| Compound | Case | Functional | Remark | Result |
|---|---|---|---|---|
| Cu at the coincidence interface of Ru(0001) with N-terminated WC-type TaN(0001) | most stable site, one solute atom per 1.01 nm², matched at 16:13 surface cells, rotated by 13.9°, TaN strained by 2.2% and 2.2% | DFT-r2SCAN | an idealized interface, with no sites tried inside the TaN | smallest Cu-N spacing around the Cu solute 2.12 Å; smallest Cu-Ru spacing around the Cu solute 2.62 Å; Bader charge of solute Cu 0.33 e; copper solute atomic volume from Voronoi analysis 12.9 Å^3 |
| interfacial Cu in the Ru(0001)/N-TiN(111) coincidence interface (N-terminated TiN) | most stable solute position, Γ = 1/1.01 atoms/nm², 16:13 interface supercell, twisted by 13.9°, TiN lattice strained 0.3% and 0.3% | DFT-r2SCAN | an idealized interface, with no sites tried inside the TiN | smallest Cu-N spacing around the Cu solute 2.27 Å; smallest Cu-Ru spacing around the Cu solute 2.61 Å; smallest Cu-Ti spacing around the Cu solute 2.97 Å; Bader charge of solute Cu 0.34 e; copper solute atomic volume from Voronoi analysis 12.9 Å^3 |